Simulation summary

Within PBEsol, the potassium aluminum molybdate(10-10) surface (P-3m1) (film thickness 9.7 Å) is found to have an IP of 6.35 eV.
Within r2SCAN, a Cu_Co center (next to 6 Co, 1 Ge and 6 Si) in ordered CoGe0.25Si0.75 (R3) (1 out of 16) is found to have a lattice parameter along the a axis of 6.265 angstrom, a unit-cell parameter c of 7.757 angstrom, an average of the 13 shortest interatomic distances from the doping site of 2.568 angstrom and a relative change in volume per atom of 0.896 %.
Within PBE+D3, ordered Ga0.375Al0.625Sb0.375As0.625 (Cm) is found to have a hole effective mass (harmonic mean over directions) of 0.125 m0.
Within PBE, TaWSi4 (Cmmm) is found to have a lattice parameter along the a axis of 4.605 angstrom, a b-axis lattice constant of 8.018 angstrom, a unit-cell parameter c of 4.606 angstrom, a ρ_calc of 9.318 g/cm³, an average nearest-neighbor distance of 2.661 angstrom and a shortest interatomic distance of 2.661 angstrom.